Computed values

strontium metaphosphate in P-31m was studied in PBEsol, where its me* equals 0.51 m_0.
Within PBEsol, Li6S2Se in I4/mmm (remark: doubtful) is found to have a me* of 0.39 m_0.
Within PBEsol, Cs2ZnSnTe4 in I-42m is found to have a me* of 0.36 m_0.
Within HSE06, CsNaIn2Br4 in P2/m is found to have a me* of 0.47 m_0.